According to DFT (PBEsol), the band of the Al-O stretch of O bonded to Al and Hf (mixed with the Hf-O stretch of OH bonded to Hf; one mode per cell) at the reacting site after the step Hf-O-H* + AlMe3 → Hf-O-AlMe2* + CH4 (earlier: HfCl4 binds at O-H and loses Cl as HCl, then H2O replaces the grafted group's Cl with OH, releasing HCl (three times)) on hydroxylated (101) face of α-cristobalite SiO2 with 4.9 OH nm⁻² present as single silanols (slab model with a cell area of 1.6 nm²) (remark: not checked against measurements; the product may have lower forms; less sure, as it couples to atoms that were held) has an infrared intensity I⊥ (per cell, field perpendicular to the surface plane) of 0.9 km/mol.